## AlBNAs [Pmm2]
LDA results
volume per atom: 11.9 Å3/atom